First-principles data

When orthorhombic ordered Cd0.5Hg0.5O [Pmmn, no. 59] is calculated with LDA (remark: doubtful: it includes the strain energy of another functional's geometry), the excess enthalpy over a mechanical mixture of Pnma HgO and Pnma CdO is 69.34 meV per atom.